Simulation summary

Crystal & Functional & Activation barrier from the adsorbed reactant [eV] \\
\hline
breakdown of RuO(CH$_{2}$CHCH$_{2}$) already adsorbed on ruthenium (0001) into RuO* and CH$_{2}$CHCH$_{2}$* & RPBE//rev-vdW-DF2 & 0.82 \\